Computed values

Crystal  Space group  Functional  Formation energy [eV per atom]
monoclinic Tm$_{2}$PrRb$_{3}$Se$_{6}$  No. 12  r2SCAN+rVV10  -2.0
orthorhombic IrRh$_{2}$Fe  No. 65  r2SCAN  -0.1